PBEsol run on Zn2Ge2N3Cl3 (R3) finished: cell volume per atom = 14.5 Å3/atom